Relaxed structures from a DFT study of these cases:
- C on O's site with added H near the interface of amorphous HfO2 on amorphous InGaZn4O7
- C on O's site near the interface of amorphous HfO2 on amorphous InGaZn4O7

They can include metastable forms and reference structures, such as a clean host or a free molecule. Learned potentials proposed many of the starting structures, and made any amorphous part.

A periodic cell (CGa11HHf40In11O156Zn44, charge +5), relaxed in r2SCAN:
264
Lattice="11 0 0 0 11 0 0 0 26.5684" pbc="T T T"
O 4.413 8.561 0.151
O 10.971 7.106 0.527
O 2.984 6.413 0.589
O 9.736 9.481 0.838
In 1.484 2.449 0.911
O 6.769 8.975 0.959
Zn 7.333 7.109 1.093
Zn 0.178 10.754 1.05
O 6.193 5.529 1.303
Zn 2.819 8.307 1.328
O 1.204 4.439 1.397
Zn 5.86 1.778 1.495
O 1.859 9.909 1.484
In 8.017 10.502 1.571
O 5.138 10.96 1.578
Zn 4.404 5.924 1.911
O 10.838 1.509 2.041
Zn 10.154 7.892 2.157
Zn 3.295 10.966 2.244
O 7.765 1.418 2.278
O 2.593 1.762 2.548
Zn 5.568 9.142 2.536
O 5.31 3.234 2.618
O 8.865 4.064 2.643
Zn 6.89 4.287 2.665
Ga 9.276 2.305 2.778
O 8.411 7.223 2.783
O 4.26 7.791 2.76
Zn 1.44 5.162 3.117
O 3.382 5.435 3.611
O 7.041 9.945 3.633
O 0.074 6.427 3.703
Zn 0.932 1.716 3.776
In 3.672 3.163 3.788
O 10.215 9.11 3.928
In 8.989 5.63 4.071
O 3.928 10.486 4.105
O 1.633 3.477 4.336
Zn 5.724 0.168 4.45
Ga 3.657 7.144 4.385
Zn 8.181 8.604 4.43
O 9.888 1.79 4.528
O 7.033 4.769 4.593
O 2.156 8.263 4.66
Ga 0.354 7.896 4.794
Zn 10.05 10.858 4.767
O 4.936 2.021 5.146
O 1.186 0.218 5.252
Ga 2.665 9.961 5.279
Zn 6.319 3.295 5.545
Zn 0.832 4.56 5.688
O 8.143 7.107 5.69
O 4.879 7.292 5.728
O 9.893 4.845 5.838
Zn 6.41 6.115 5.886
Zn 9.459 2.943 6.134
O 8.899 10.311 6.228
O 5.94 10.737 6.442
O 10.977 7.874 6.591
O 2 5.666 6.745
Ga 1.066 1.248 6.815
Zn 4.547 1.153 6.837
O 7.701 2.279 6.832
Zn 5.267 8.889 6.76
O 0.354 2.906 6.947
Ga 7.621 0.362 6.999
O 5.514 4.585 6.993
O 3.27 9.496 6.981
In 9.403 6.462 7.271
Zn 3.772 5.274 7.392
Zn 10.174 9.474 7.508
O 2.735 1.035 7.6
Zn 1.57 7.259 7.875
O 10.958 0.273 7.969
Zn 1.039 4.266 8.234
O 8.004 5.152 8.323
O 6.318 8.111 8.31
In 6.607 3.449 8.504
O 5.207 1.855 8.576
Ga 2.532 10.265 8.564
O 10.907 5.809 8.669
O 7.582 0.033 8.826
O 2.811 3.997 8.906
O 3.461 6.782 8.877
O 9.402 8.28 8.891
O 1.29 8.9 8.996
Zn 3.291 2.178 9.271
Zn 4.611 8.219 9.385
Zn 5.662 0.302 9.62
In 6.807 6.231 9.575
Ga 0.143 0.866 9.685
O 4.096 10.083 9.668
O 0.048 2.836 9.816
In 7.65 9.11 9.776
O 1.906 0.581 10.017
O 5.494 4.669 10.097
Ga 10.132 5.56 10.321
In 3.509 5.33 10.388
Zn 8.073 1.04 10.527
O 7.283 2.773 10.598
In 10.923 8.605 10.615
C 10.436 3.574 10.662
O 6.111 7.765 10.805
O 9.872 0.29 10.85
O 8.398 5.762 11.084
O 3.887 1.931 11.161
O 6.739 10.707 11.244
O 0.264 6.59 11.394
Zn 5.501 3.032 11.54
O 8.926 8.581 11.505
H 1.315 4.792 11.555
In 3.214 10.8 11.589
O 9.947 3.101 11.738
O 2.146 4.37 11.819
Zn 8.054 4.015 11.909
O 1.379 9.586 11.973
O 3.696 6.556 12.138
Zn 2.413 2.435 12.343
Ga 5.206 7.67 12.401
O 4.195 9.168 12.509
Zn 10.259 1.25 12.556
Zn 8.267 7.059 12.626
Zn 2.475 8.075 12.596
Zn 8.494 10.013 12.652
O 4.979 4.079 13.11
Zn 5.866 10.873 13.058
O 0.949 1.467 13.35
Zn 0.358 6.029 13.284
O 3.985 0.576 13.506
O 8.722 0.786 13.564
O 6.276 1.836 13.566
Zn 3.329 5.101 13.556
O 6.418 6.979 13.582
O 7.946 4.047 13.836
Zn 0.888 10.381 13.751
O 9.501 6.44 13.984
O 7.046 9.561 14.001
O 1.414 7.5 14.077
O 10.056 9.763 14.061
O 2.786 3.084 14.152
Zn 6.229 5.04 14.256
Ga 7.924 2.227 14.401
Hf 4.647 2.392 14.611
O 0.232 4.644 14.622
Zn 10.418 8.011 14.721
Hf 0.927 2.814 15.071
Zn 3.944 10.417 15.134
O 9.636 2.8 15.29
O 3.16 5.861 15.308
O 4.396 8.511 15.336
O 2.014 10.089 15.281
Hf 8.505 10.352 15.428
Hf 9.299 4.91 15.457
Hf 6.5 7.989 15.554
O 7.349 5.933 15.714
O 5.173 3.988 15.864
Hf 2.501 7.759 15.872
O 8.662 8.306 15.976
O 4.791 1.003 16.109
O 7.66 1.251 16.058
O 0.463 1.403 16.415
O 0.493 8.32 16.386
O 6.745 9.815 16.539
O 2.163 3.321 16.623
O 9.764 10.694 16.918
Hf 3.513 4.716 16.979
O 9.918 6.005 17.091
Hf 1.14 10.51 17.116
O 5.611 7.088 17.205
Hf 9.383 1.935 17.252
O 8.177 3.884 17.295
Hf 6.132 0.455 17.515
Hf 6.67 5.25 17.523
Hf 9.986 7.944 17.622
O 2.71 9.052 17.575
O 10.629 3.558 17.726
O 2.953 6.524 17.736
O 2.291 0.765 18.127
Hf 1.259 2.408 18.435
O 5.042 4.489 18.44
Hf 4.252 8.047 18.466
O 5.061 10.029 18.613
O 7.906 0.915 18.666
O 0.122 9.52 18.707
O 10.534 1.263 18.807
O 7.864 6.145 18.811
O 8.566 8.827 18.775
O 2.582 4.007 18.998
Hf 9.579 4.897 18.96
O 5.414 1.701 19.161
O 0.454 7.041 19.288
Hf 9.469 10.66 19.551
O 5.731 7.553 19.848
Hf 4.357 3.361 20.063
O 8.778 3.418 20.064
Hf 1.804 5.672 20.072
O 0.155 4.492 20.199
Hf 4.489 0.016 20.301
O 3.025 7.593 20.265
Hf 7.787 7.751 20.315
Hf 1.175 8.827 20.295
O 2.578 10.309 20.424
O 1.134 2.107 20.531
Hf 7.315 1.986 20.594
O 9.121 6.389 20.922
O 9.091 1.067 21.048
O 6.058 3.615 21.049
O 0.126 10.46 21.04
O 3.636 1.683 21.124
O 3.595 5.019 21.138
O 8.757 9.415 21.122
O 6.341 0.301 21.197
Hf 10.38 2.717 21.332
Hf 4.797 7.471 21.651
Hf 1.815 0.689 21.827
O 4.657 9.536 21.789
O 0.114 8.124 22.024
O 1.366 5.992 22.139
O 6.788 8.194 22.179
O 5.874 5.994 22.554
Hf 10.067 6.138 22.642
O 7.526 2.404 22.667
Hf 9.935 9.947 22.715
O 0.014 1.227 22.825
O 10.188 4.081 22.793
Hf 6.331 10.157 22.87
O 1.703 3.345 22.99
O 1.91 9.749 23.008
Hf 6.502 4.134 23.066
Hf 2.941 4.755 23.081
O 3.574 7.241 23.258
Hf 1.595 7.761 23.453
O 8.209 10.744 23.514
O 4.594 3.559 23.639
O 8.232 5.469 23.558
O 9.037 8.032 23.606
O 2.428 1.065 23.81
Hf 7.14 7.16 24.064
O 5.676 0.599 24.197
Hf 0.623 2.41 24.482
O 0.064 6.742 24.51
O 5.895 8.841 24.533
Hf 7.767 1.452 24.629
O 10.858 9.654 24.616
Zn 9.191 4.059 24.729
O 2.482 5.718 24.797
Hf 4.06 1.965 24.924
O 9.592 2.044 24.895
O 7.23 3.503 24.977
Hf 1.919 10.436 24.998
O 5.654 6.046 25.165
O 2.233 8.426 25.278
Hf 3.984 7.145 25.418
O 10.991 4.125 25.526
Hf 9.92 8.134 25.62
O 2.414 2.932 25.669
O 3.688 0.073 25.816
O 8.167 7.216 25.883
O 0.836 0.868 26.037
Hf 5.525 10.164 26.163
O 7.292 0.326 26.267
Zn 5.997 4.386 26.27
Hf 1.096 5.615 26.328
O 5.175 2.601 26.415

A periodic cell (CGa11HHf40In11O156Zn44, charge +5), relaxed in r2SCAN:
264
Lattice="11 0 0 0 11 0 0 0 26.5684" pbc="T T T"
O 4.406 8.566 0.144
O 10.98 7.093 0.517
O 2.99 6.407 0.588
In 1.481 2.444 0.927
O 9.747 9.459 0.852
O 6.768 8.964 0.959
Zn 7.331 7.099 1.085
Zn 0.184 10.742 1.055
O 6.202 5.514 1.314
Zn 2.823 8.299 1.331
O 1.205 4.437 1.406
Zn 5.891 1.78 1.482
O 1.863 9.899 1.501
In 8.026 10.489 1.56
O 5.162 10.966 1.558
Zn 4.412 5.922 1.905
O 10.855 1.491 2.048
Zn 10.185 7.863 2.156
Zn 3.315 10.98 2.19
O 7.782 1.401 2.285
Zn 5.56 9.159 2.537
O 2.596 1.752 2.56
O 5.343 3.203 2.646
O 8.891 4.046 2.634
Zn 6.908 4.277 2.677
O 4.271 7.784 2.749
Ga 9.296 2.287 2.776
O 8.437 7.179 2.768
Zn 1.457 5.163 3.126
O 3.404 5.428 3.616
O 7.079 9.93 3.625
O 0.091 6.444 3.7
Zn 0.944 1.705 3.811
In 3.691 3.148 3.793
O 10.215 9.112 3.964
O 3.993 10.468 4.034
In 9.035 5.587 4.074
O 1.652 3.477 4.329
Zn 8.18 8.521 4.331
Zn 5.772 0.18 4.444
Ga 3.69 7.138 4.382
O 9.926 1.777 4.523
O 7.08 4.723 4.608
O 2.175 8.255 4.649
Ga 0.369 7.9 4.818
Zn 10.046 10.849 4.798
O 4.924 2.002 5.177
Ga 2.719 9.96 5.195
O 1.27 0.228 5.333
Zn 6.324 3.272 5.585
Zn 0.89 4.521 5.721
O 8.184 7.093 5.671
O 4.952 7.3 5.684
O 9.952 4.823 5.851
Zn 6.447 6.091 5.867
Zn 9.519 2.916 6.14
O 9.081 10.479 6.414
O 6.04 10.728 6.406
O 0.012 7.875 6.621
Zn 5.402 8.872 6.725
O 7.761 2.312 6.846
O 2.046 5.613 6.787
Zn 4.579 1.084 6.863
Ga 1.154 1.204 6.934
O 3.42 9.515 6.862
O 0.424 2.855 6.966
O 5.576 4.617 7.013
Ga 7.657 0.408 7.07
In 9.444 6.457 7.259
Zn 3.824 5.253 7.435
Zn 10.276 9.494 7.609
O 2.786 0.949 7.824
Zn 1.553 7.153 7.948
O 0.235 0.212 8.229
Zn 1.07 4.221 8.285
O 6.353 8.122 8.334
O 8.077 5.193 8.366
Ga 2.617 10.09 8.42
O 5.314 1.894 8.458
In 6.688 3.472 8.525
O 10.958 5.82 8.675
O 7.536 0.056 8.882
O 3.51 6.769 8.891
O 2.856 3.977 8.957
O 9.448 8.312 8.952
O 1.355 8.852 9.003
Zn 3.468 2.213 9.358
Zn 4.636 8.234 9.414
In 6.819 6.258 9.583
O 10.841 2.915 9.716
O 4.018 10.079 9.677
Zn 5.615 0.433 9.773
In 7.658 9.14 9.814
Ga 0.238 1 9.874
O 5.55 4.671 10.113
Ga 10.104 5.622 10.312
In 3.578 5.332 10.423
Zn 8.103 1.047 10.533
O 7.391 2.809 10.61
In 10.914 8.644 10.648
O 1.852 1.299 10.69
C 10.372 3.646 10.652
O 6.095 7.784 10.825
O 9.897 0.307 10.899
O 4.438 1.588 10.986
O 8.383 5.812 11.106
O 6.833 10.68 11.325
O 0.259 6.616 11.4
H 1.332 4.993 11.488
O 8.925 8.585 11.541
Zn 5.616 2.986 11.632
In 3.233 10.86 11.614
O 10.026 3.164 11.782
O 2.081 4.437 11.773
Zn 8.098 4.064 11.937
O 1.377 9.645 11.935
O 3.676 6.586 12.152
Zn 1.997 2.477 12.258
Ga 5.188 7.694 12.423
O 4.192 9.203 12.528
Zn 10.133 1.264 12.62
Zn 2.462 8.122 12.591
Zn 8.235 7.085 12.655
Zn 8.41 10.019 12.665
O 4.915 4.086 13.086
Zn 5.831 10.902 13.08
Zn 0.329 6.046 13.299
O 3.92 0.601 13.537
O 0.767 1.442 13.515
Zn 3.252 5.095 13.539
O 8.619 0.791 13.638
O 6.206 1.873 13.585
O 6.386 6.981 13.602
Zn 0.844 10.399 13.753
O 7.902 4.063 13.853
O 2.661 3.08 14.008
O 9.473 6.454 13.998
O 6.987 9.56 14.039
O 1.384 7.539 14.058
O 10.006 9.786 14.067
Zn 6.166 5.042 14.267
Ga 7.843 2.257 14.448
Hf 4.519 2.405 14.57
O 0.196 4.67 14.649
Zn 10.378 8.037 14.717
Hf 0.857 2.827 15.107
Zn 3.91 10.428 15.16
O 9.589 2.82 15.316
O 3.094 5.86 15.3
O 1.978 10.093 15.284
O 4.357 8.519 15.358
Hf 8.462 10.379 15.444
Hf 9.265 4.929 15.476
Hf 6.473 8.003 15.567
O 7.319 5.942 15.728
O 5.114 4.006 15.826
Hf 2.462 7.764 15.871
O 8.627 8.324 15.986
O 4.75 1.032 16.101
O 7.611 1.283 16.097
O 0.455 8.33 16.383
O 0.423 1.428 16.484
O 2.217 3.264 16.576
O 6.711 9.834 16.56
O 9.72 10.721 16.941
Hf 3.493 4.72 16.972
O 9.882 6.026 17.107
Hf 1.111 10.511 17.115
O 5.581 7.096 17.217
Hf 9.346 1.963 17.284
O 8.156 3.903 17.321
Hf 6.086 0.484 17.511
Hf 6.648 5.273 17.541
Hf 9.947 7.965 17.621
O 2.664 9.051 17.586
O 10.629 3.591 17.713
O 2.927 6.527 17.74
O 2.261 0.752 18.143
Hf 1.241 2.405 18.43
O 5.024 4.482 18.43
Hf 4.221 8.059 18.467
O 5.019 10.041 18.61
O 7.872 0.928 18.686
O 0.088 9.536 18.708
O 7.839 6.161 18.828
O 8.532 8.844 18.782
O 10.486 1.316 18.859
O 2.559 4.013 18.972
Hf 9.563 4.917 18.97
O 5.384 1.706 19.164
O 0.437 7.052 19.288
Hf 9.44 10.675 19.557
O 5.712 7.57 19.849
Hf 4.335 3.362 20.059
O 8.762 3.425 20.062
Hf 1.79 5.681 20.055
O 0.145 4.498 20.196
Hf 4.474 0.018 20.307
O 3.007 7.6 20.268
Hf 7.769 7.76 20.32
Hf 1.155 8.837 20.288
O 2.565 10.311 20.434
O 1.14 2.115 20.533
Hf 7.296 1.994 20.597
O 9.116 6.396 20.915
O 6.035 3.621 21.048
O 0.112 10.47 21.039
O 9.065 1.071 21.069
O 3.628 1.686 21.135
O 3.573 5.017 21.126
O 8.744 9.423 21.127
O 6.328 0.302 21.197
Hf 10.371 2.71 21.314
Hf 4.784 7.481 21.651
Hf 1.807 0.693 21.832
O 4.644 9.541 21.801
O 0.106 8.133 22.019
O 1.352 5.995 22.135
O 6.777 8.198 22.18
O 5.857 6 22.553
Hf 10.065 6.132 22.631
O 7.495 2.404 22.672
Hf 9.928 9.954 22.716
O 0.008 1.228 22.826
O 10.176 4.076 22.777
Hf 6.326 10.16 22.869
O 1.694 3.347 23.005
O 1.901 9.756 23.013
Hf 6.485 4.139 23.067
Hf 2.929 4.76 23.073
O 3.561 7.24 23.256
Hf 1.584 7.766 23.448
O 8.223 5.468 23.548
O 8.201 10.746 23.519
O 4.581 3.563 23.645
O 9.03 8.033 23.605
O 2.422 1.067 23.818
Hf 7.137 7.16 24.061
O 5.668 0.593 24.208
Hf 0.615 2.405 24.488
O 0.059 6.736 24.5
O 5.892 8.838 24.53
Hf 7.759 1.457 24.628
O 10.851 9.653 24.618
Zn 9.185 4.06 24.716
O 2.483 5.711 24.799
Hf 4.05 1.97 24.931
O 9.585 2.044 24.893
O 7.225 3.508 24.977
Hf 1.915 10.434 24.999
O 5.652 6.049 25.17
O 2.224 8.423 25.276
Hf 3.978 7.145 25.414
O 10.982 4.123 25.524
Hf 9.922 8.124 25.614
O 2.406 2.93 25.686
O 3.681 0.076 25.826
O 8.168 7.208 25.88
O 0.83 0.861 26.042
Hf 5.525 10.164 26.154
O 7.297 0.325 26.267
Zn 5.998 4.389 26.27
Hf 1.099 5.599 26.327
O 5.172 2.606 26.42

A periodic cell (CGa11HHf40In11O156Zn44, charge +4, net moment 1 μB), relaxed in r2SCAN:
264
Lattice="11 0 0 0 11 0 0 0 26.5684" pbc="T T T"
O 4.42 8.557 0.113
O 10.981 7.091 0.515
O 2.999 6.39 0.575
In 1.473 2.452 0.932
O 9.741 9.454 0.856
O 6.764 8.963 0.961
Zn 7.331 7.101 1.088
Zn 0.157 10.755 1.053
O 6.201 5.516 1.304
Zn 2.838 8.298 1.309
O 1.894 9.93 1.311
O 1.195 4.444 1.4
Zn 5.878 1.784 1.491
O 5.167 10.965 1.544
In 8.02 10.485 1.579
Zn 4.407 5.898 1.911
O 10.841 1.494 2.045
Zn 10.177 7.849 2.163
Zn 3.308 10.984 2.153
O 7.766 1.407 2.282
Zn 5.551 9.157 2.545
O 2.583 1.743 2.558
O 5.302 3.23 2.612
O 8.876 4.049 2.629
Zn 6.892 4.274 2.68
O 4.251 7.783 2.725
Ga 9.281 2.29 2.784
O 8.424 7.182 2.768
Zn 1.439 5.165 3.128
O 3.389 5.429 3.607
O 7.069 9.93 3.621
O 0.075 6.457 3.68
Zn 0.93 1.707 3.818
In 3.677 3.147 3.803
O 10.214 9.118 3.949
O 3.978 10.466 3.997
In 9.017 5.589 4.079
O 1.632 3.483 4.314
Zn 8.178 8.532 4.348
Zn 5.757 0.182 4.444
Ga 3.675 7.141 4.37
O 9.914 1.778 4.524
O 7.061 4.718 4.603
O 2.164 8.269 4.619
Ga 0.36 7.903 4.814
Zn 10.045 10.848 4.811
O 4.916 2.003 5.17
Ga 2.715 9.969 5.183
O 1.261 0.233 5.327
Zn 6.323 3.268 5.604
O 4.956 7.314 5.647
Zn 0.887 4.524 5.725
O 8.175 7.088 5.666
O 9.946 4.829 5.846
Zn 6.436 6.092 5.867
Zn 9.516 2.922 6.149
O 9.056 10.43 6.397
O 6.033 10.732 6.396
O 0.01 7.871 6.614
Zn 5.405 8.869 6.719
O 7.76 2.301 6.84
O 2.055 5.623 6.762
O 3.431 9.526 6.842
Zn 4.572 1.082 6.865
Ga 1.14 1.204 6.938
O 0.424 2.864 6.958
O 5.582 4.622 7.024
Ga 7.657 0.395 7.062
In 9.435 6.463 7.267
Zn 3.817 5.24 7.435
Zn 10.282 9.49 7.617
O 2.769 0.942 7.831
Zn 1.549 7.151 7.942
O 0.167 0.247 8.215
Zn 1.06 4.216 8.291
O 6.348 8.106 8.32
O 8.099 5.17 8.387
Ga 2.635 10.081 8.412
O 5.303 1.893 8.46
In 6.699 3.458 8.53
O 10.97 5.821 8.675
O 7.529 0.051 8.879
O 3.489 6.774 8.886
O 9.443 8.289 8.947
O 2.849 3.975 8.953
O 1.339 8.875 8.976
Zn 3.46 2.212 9.361
Zn 4.64 8.224 9.4
In 6.815 6.242 9.581
O 10.832 2.914 9.726
O 4.022 10.07 9.682
Zn 5.611 0.426 9.771
In 7.655 9.126 9.803
Ga 0.228 0.993 9.875
O 5.535 4.66 10.131
Ga 10.092 5.625 10.302
In 3.563 5.341 10.419
Zn 8.097 1.044 10.524
O 7.389 2.807 10.623
In 10.916 8.638 10.645
O 1.841 1.301 10.697
C 10.366 3.653 10.656
O 6.087 7.779 10.821
O 9.889 0.316 10.917
O 4.433 1.587 10.992
O 8.378 5.81 11.12
O 6.833 10.681 11.334
O 0.258 6.604 11.404
H 1.327 5.005 11.49
O 8.923 8.586 11.547
Zn 5.598 3.014 11.606
In 3.23 10.859 11.612
O 10.032 3.181 11.797
O 2.072 4.445 11.782
Zn 8.096 4.062 11.944
O 1.386 9.643 11.95
O 3.672 6.591 12.166
Zn 1.993 2.482 12.258
Ga 5.188 7.697 12.42
Zn 10.13 1.282 12.62
Zn 2.463 8.123 12.598
O 4.208 9.217 12.561
Zn 8.237 7.09 12.655
Zn 8.405 10.032 12.654
O 4.916 4.079 13.106
Zn 5.819 10.895 13.072
Zn 0.328 6.035 13.293
O 3.903 0.612 13.55
O 0.763 1.446 13.529
Zn 3.251 5.098 13.544
O 6.205 1.859 13.602
O 6.38 6.984 13.614
O 8.629 0.79 13.657
Zn 0.845 10.408 13.754
O 7.902 4.061 13.868
O 2.656 3.09 14.012
O 9.473 6.452 14.006
O 1.387 7.529 14.072
O 6.99 9.562 14.052
O 10.009 9.785 14.081
Zn 6.168 5.044 14.271
Ga 7.837 2.255 14.453
Hf 4.517 2.403 14.568
O 0.2 4.674 14.663
Zn 10.39 8.034 14.707
Hf 0.858 2.828 15.113
Zn 3.907 10.428 15.156
O 9.592 2.82 15.323
O 3.097 5.859 15.319
O 1.975 10.085 15.295
O 4.35 8.522 15.393
Hf 8.463 10.38 15.44
Hf 9.267 4.928 15.476
Hf 6.473 8.003 15.569
O 7.321 5.943 15.736
O 5.122 4.004 15.841
Hf 2.456 7.759 15.881
O 8.624 8.321 15.99
O 4.751 1.033 16.11
O 7.614 1.282 16.108
O 0.449 8.328 16.39
O 0.423 1.426 16.492
O 2.225 3.253 16.582
O 6.713 9.832 16.569
O 9.72 10.717 16.948
Hf 3.501 4.709 16.98
O 9.882 6.027 17.112
Hf 1.101 10.505 17.116
O 5.579 7.087 17.221
Hf 9.35 1.963 17.287
O 8.162 3.9 17.332
Hf 6.088 0.482 17.51
Hf 6.652 5.268 17.545
Hf 9.931 7.97 17.613
O 2.644 9.033 17.611
O 10.637 3.59 17.714
O 2.925 6.505 17.776
O 2.257 0.738 18.149
Hf 1.247 2.397 18.433
O 5.033 4.477 18.441
Hf 4.226 8.057 18.467
O 5.013 10.04 18.613
O 7.875 0.93 18.693
O 0.078 9.532 18.713
O 7.844 6.16 18.831
O 8.524 8.849 18.786
O 10.488 1.319 18.868
O 2.572 3.995 18.975
Hf 9.574 4.918 18.971
O 5.382 1.702 19.168
O 0.447 7.05 19.293
Hf 9.441 10.675 19.563
O 5.718 7.574 19.848
Hf 1.809 5.684 20.036
Hf 4.342 3.354 20.064
O 8.773 3.427 20.066
O 0.164 4.492 20.186
Hf 4.481 0.015 20.314
O 3.018 7.602 20.277
Hf 7.777 7.758 20.323
Hf 1.161 8.834 20.281
O 1.156 2.102 20.537
O 2.574 10.306 20.451
Hf 7.306 1.998 20.601
O 9.133 6.398 20.909
O 6.043 3.621 21.048
O 0.124 10.468 21.044
O 9.072 1.074 21.072
O 3.581 5.015 21.121
O 8.759 9.421 21.133
O 6.343 0.297 21.188
O 3.64 1.679 21.154
Hf 10.388 2.705 21.31
Hf 4.794 7.484 21.651
O 4.658 9.542 21.809
Hf 1.817 0.685 21.852
O 0.122 8.135 22.02
O 1.362 5.991 22.128
O 6.79 8.198 22.174
O 5.874 6.001 22.538
Hf 10.082 6.131 22.626
O 7.5 2.407 22.674
Hf 9.946 9.955 22.725
O 0.01 1.224 22.827
O 10.189 4.077 22.766
Hf 6.351 10.163 22.866
O 1.704 3.327 22.996
O 1.908 9.757 23.048
Hf 6.491 4.142 23.069
Hf 2.925 4.75 23.062
O 3.576 7.24 23.258
Hf 1.599 7.766 23.448
O 8.238 5.469 23.54
O 8.22 10.756 23.515
O 4.586 3.564 23.638
O 9.041 8.038 23.604
O 2.412 1.057 23.844
Hf 7.152 7.161 24.057
O 5.686 0.597 24.196
Hf 0.623 2.393 24.492
O 0.065 6.737 24.495
O 5.932 8.846 24.522
Hf 7.763 1.458 24.633
O 10.851 9.659 24.635
Zn 9.198 4.06 24.706
O 2.483 5.7 24.784
Hf 4.054 1.97 24.927
O 9.591 2.047 24.889
O 7.239 3.514 24.976
O 5.665 6.037 25.15
Hf 1.925 10.421 25.057
O 2.221 8.395 25.283
Hf 3.985 7.122 25.41
O 10.994 4.122 25.513
Hf 9.926 8.124 25.619
O 2.418 2.931 25.692
O 3.709 0.078 25.816
O 8.172 7.207 25.879
O 0.824 0.877 26.044
Hf 5.546 10.16 26.15
O 7.319 0.313 26.262
Zn 6.013 4.384 26.273
Hf 1.104 5.602 26.321
O 5.194 2.596 26.403
